* wurtzite GaN (P63mc), Nb on Ga's site, in its lowest form at each charge: r2SCAN (remark: not checked against measurements) relaxation volume (charge +1, Fermi level at the valence band top) 6.4 Å³, relaxation volume (charge +1, Fermi level at the conduction band bottom) 12.1 Å³, slope of the formation energy with tensile biaxial strain in the (001) plane (charge +1, Fermi level at the valence band top) -190 meV/%, slope of the formation energy with tensile strain under uniaxial stress along [100] (charge +1, Fermi level at the valence band top, minimum over orientations) -72 meV/%, slope of the formation energy with tensile strain under uniaxial stress along [100] (charge +1, Fermi level at the valence band top, maximum over orientations) -47 meV/%
* hexagonal germanium(IV) oxide, Al_i defect, in the lowest-lying minimum on its diffusion path: r2SCAN (remark: a rival form or path lies close; not checked against measurements) relaxation volume (charge +3, Fermi level at the valence band top) -1.1 Å³, relaxation volume (charge +3, Fermi level at the conduction band bottom) 18.9 Å³
* cubic diamond (carbon), (C_i + B_C) complex, minimum-energy configuration at every charge state: DD-r2SCAN (remark: the spin is unsure) relaxation volume (charge -1, Fermi level at the valence band top) 12.5 Å³, relaxation volume (charge -1, Fermi level at the conduction band bottom) 11.6 Å³, slope of the formation energy with tensile biaxial strain in the (001) plane (charge -1, Fermi level at the valence band top, minimum over orientations) -839 meV/%, slope of the formation energy with tensile biaxial strain in the (001) plane (charge -1, Fermi level at the valence band top, maximum over orientations) -283 meV/%, slope of the formation energy with tensile strain under uniaxial stress along [110] (charge -1, Fermi level at the valence band top, minimum over orientations) -429 meV/%, slope of the formation energy with tensile strain under uniaxial stress along [110] (charge -1, Fermi level at the valence band top, maximum over orientations) -137 meV/%
* elemental silicon, (Te_Si + Al_Si) complex, minimum-energy configuration at every charge state: DD-r2SCAN relaxation volume (charge 0) 16.2 Å³, slope of the formation energy with tensile biaxial strain in the (001) plane (charge 0) -127 meV/%, slope of the formation energy with tensile strain under uniaxial stress along [110] (charge 0, minimum over orientations) -80 meV/%, slope of the formation energy with tensile strain under uniaxial stress along [110] (charge 0, maximum over orientations) -39 meV/%
* 4H-carborundum, (F_i + Mg_Si) complex, minimum-energy configuration at every charge state: HSE06 (remark: the spin is unsure; not checked against measurements) relaxation volume (charge +1, Fermi level at the valence band top) 15.1 Å³, relaxation volume (charge +1, Fermi level at the conduction band bottom) 15.5 Å³, slope of the formation energy with tensile biaxial strain in the (001) plane (charge +1, Fermi level at the valence band top) -331 meV/%, slope of the formation energy with tensile strain under uniaxial stress along [100] (charge +1, Fermi level at the valence band top, minimum over orientations) -134 meV/%, slope of the formation energy with tensile strain under uniaxial stress along [100] (charge +1, Fermi level at the valence band top, maximum over orientations) -129 meV/%
* wurtzite BeO (P63mc), interstitial Hf, in the lowest form on its migration path: PBEsol (remark: a rival form or path lies close; not checked against measurements) relaxation volume (charge +4, Fermi level at the valence band top) 26.6 Å³, relaxation volume (charge +4, Fermi level at the conduction band bottom) 57.4 Å³
* alpha-aluminum(III) oxide, (Si_Al + C_O) complex, minimum-energy configuration at every charge state: HSE06 (remark: not checked against measurements) relaxation volume (charge -1, Fermi level at the valence band top) 4.9 Å³, relaxation volume (charge -1, Fermi level at the conduction band bottom) -3.3 Å³, slope of the formation energy with tensile biaxial strain in the (001) plane (charge -1, Fermi level at the valence band top) -219 meV/%, slope of the formation energy with tensile strain under uniaxial stress along [100] (charge -1, Fermi level at the valence band top, minimum over orientations) -90 meV/%, slope of the formation energy with tensile strain under uniaxial stress along [100] (charge -1, Fermi level at the valence band top, maximum over orientations) -57 meV/%
* zinc-blende GaAs (F-43m), As on Ga's site next to Mg on Ga's site, in its lowest form at each charge: HSE06 relaxation volume (charge +1, Fermi level at the valence band top) 11.3 Å³, relaxation volume (charge +1, Fermi level at the conduction band bottom) 30.0 Å³, slope of the formation energy with tensile biaxial strain in the (001) plane (charge +1, Fermi level at the valence band top, minimum over orientations) -64 meV/%, slope of the formation energy with tensile biaxial strain in the (001) plane (charge +1, Fermi level at the valence band top, maximum over orientations) -56 meV/%, slope of the formation energy with tensile strain under uniaxial stress along [110] (charge +1, Fermi level at the valence band top, minimum over orientations) -31 meV/%, slope of the formation energy with tensile strain under uniaxial stress along [110] (charge +1, Fermi level at the valence band top, maximum over orientations) -26 meV/%
* monoclinic HfO2 (P21/c), Nb on Hf's site next to interstitial H, in its lowest form at each charge: r2SCAN (remark: not checked against measurements) relaxation volume (charge -1, Fermi level at the valence band top) 2.4 Å³, relaxation volume (charge -1, Fermi level at the conduction band bottom) 1.5 Å³
* aluminium nitride, (Ti_Al + S_N) complex, minimum-energy configuration at every charge state: r2SCAN (remark: the pair may not be bound; not checked against measurements) relaxation volume (charge +2, Fermi level at the valence band top) 15.1 Å³, relaxation volume (charge +2, Fermi level at the conduction band bottom) 28.6 Å³, slope of the formation energy with tensile biaxial strain in the (001) plane (charge +2, Fermi level at the valence band top) -194 meV/%, slope of the formation energy with tensile strain under uniaxial stress along [100] (charge +2, Fermi level at the valence band top) -69 meV/%
* monoclinic zirconium(IV) oxide, (Ta_Zr + La_Zr) complex, minimum-energy configuration at every charge state: HSE06 (remark: not checked against measurements) relaxation volume (charge 0) 9.5 Å³, slope of the formation energy with tensile biaxial strain in the (001) plane (charge 0) -155 meV/%, slope of the formation energy with tensile strain under uniaxial stress along [100] (charge 0) -55 meV/%